HSE06-D3(BJ)//r²SCAN+rVV10 gives the reaction O-H* + SiH2I2 → O-SiH2I* + HI on a-SiO2 slab with 4.1 surface OH per nm² (surface cell area 1.45 nm²) (remark: r2SCAN+rVV10 missed its lab check on barriers; one patch of a glass that a learned potential made; the slab has a lower form) an activation barrier (from the adsorbed state) of 1.05 eV and a transition-state energy (relative to the separated reactants) of 0.09 eV.
r²SCAN+rVV10 predicts that the reaction SiH2Cl2(g) → SiHCl2* + H* (dissociative adsorption) at the two atoms of the upper terrace's last dimer (bare Si and bare Si) on stepped Si(001)-(2×1) with rebonded SB steps, H-terminated except at the reaction site (4.73 nm² supercell) (remark: this method missed its lab check on barriers) has an activation barrier (from the adsorbed state) of 0.19 eV, a transition-state energy (relative to the separated reactants) of -0.13 eV, a reverse barrier of 2.25 eV and an overall barrier (largest rise from any state to a later one) of 0.19 eV.